Calculated properties

Crystal & Space group & System & Theory & Remark & Result \\
\hline
amorphous InGaZnO4 of low density (5.24 g/cm³) & - & O atom (bonded to 2 Ga and 1 Zn; 3.87 Å from the defect) at an O vacancy holding one H (charge -1; as H on metal; the missing O was bonded to 1 Ga and 2 Zn; nearest metals Zn at 1.6 Å, Ga at 1.7 Å, Zn at 2.1 Å, Zn at 2.8 Å and Zn at 3.7 Å) & DFT-r2SCAN & not checked against measurements; a learned potential made the glass; it may ionize in a larger cell; metals trap two of the electrons, and in HSE06 such forms are almost never as stable as charge +1; without the cell's charged background, about 0.2 eV higher per unit of positive charge; with the core hole its sign may differ & O 1s BE shift (initial state only) vs. mean O BE of the defect-free film 0.07 eV; O 1s binding energy shift in the initial-state approximation, relative to the same atom without the defect -0.11 eV \\
gas-phase dissociative ionization e⁻ + TiCl3(StBu) → TiCl2(StBu) + Cl⁺ + 2 e⁻ & - & - & B2GP-PLYP-D3(BJ)//ωB97X-D3(BJ) & not checked against measurements & 0 K thermochemical limit for the reaction 17.10 eV \\
indium zinc oxide (amorphous, 2 In per 1 Zn) & - & O atom (bonded to 4 In; 3.02 Å from the defect) at an O vacancy holding two H (charge 0; as two H on metals; the missing O was bonded to 2 In and 2 Zn; nearest metals In at 2.1 Å, Zn at 2.2 Å, Zn at 2.3 Å, In at 2.3 Å and Zn at 3.3 Å) & DFT-r2SCAN & not checked against measurements; a learned potential made the glass; with the core hole its sign may differ & O 1s BE shift (initial state only) vs. mean O BE of the defect-free film 0.32 eV; O 1s binding energy shift in the initial-state approximation, relative to the same atom without the defect -0.04 eV \\
F-substituted a-HfO2 (initially bare, 10.0 O nm⁻² replaced, 2 F for each) & - & simulation cell with a 1.20 nm² cross-section parallel to the surface & r²SCAN+rVV10 & a rebuilt layer, which a real surface needn't reach; one patch of a glass that a learned potential made; the slab may be too thin & q_F from Bader charge analysis, averaged over added F with 2 Hf in the first coordination shell -0.75 e; average F-Hf distance for added F with 2 bonded Hf neighbors 2.113 Å \\
gaseous VCl3(NHMe) & - & name: trichloro(methylamido)vanadium & PBE0-D3(BJ)//ωB97X-D3(BJ) & not checked against measurements & electron affinity at the fixed neutral geometry 2.35 eV; EA_ad 2.90 eV; first VDE of the corresponding monoanion 3.33 eV \\
gas-phase reaction SeMe(NHMe) → SeMe + NHMe & - & - & ωB97M(2)//PBE0-D3(BJ) & not checked against measurements & reaction enthalpy for bond cleavage at 298 K 227.4 kJ mol⁻¹ \\
4H-SiC & #186 & N on the C site, 4H phase, 1×10²⁰ cm⁻³ defects on C h sites, charge state +1, without free-carrier scattering & PBEsol (partly with r²SCAN force constants) + T-matrix and Boltzmann transport & the same calculation in r2SCAN missed its lab check on dopants that give free carriers; the defect's scattering is probably a little low & average inverse relaxation time for phonon-defect scattering at 2 THz 0.0030 ns⁻¹; average inverse relaxation time for phonon-defect scattering at 3 THz 0.016 ns⁻¹; average inverse relaxation time for phonon-defect scattering at 4 THz 0.056 ns⁻¹; average inverse relaxation time for phonon-defect scattering at 6 THz 0.35 ns⁻¹; average inverse relaxation time for phonon-defect scattering at 8 THz 1.9 ns⁻¹; average inverse relaxation time for phonon-defect scattering at 12 THz 7.6 ns⁻¹ \\
the reaction BH2OC(CH3)(CHC(CH3)(O))* → acac* + BH2* on Cu(111) & - & acac: acetylacetonate & harmonic transition-state theory on RPBE//rev-vdW-DF2 & - & log10 of the site-normalized backward rate constant in s⁻¹ at unit coverages, 300 °C 10.1; log10 of the reaction probability per incident gas molecule at 300 °C -23.6 \\